| Formula | Space group | Case | Theory | Theoretical bandgap [eV] |
|---|---|---|---|---|
| Ge1 Mg6 O8 | No. 225 | at 6 GPa | hybrid DFT (HSE06) | 6.47 |
| Ga2 Mg1 Y3 | No. 123 | - | DFT (r2SCAN) | 0.00 |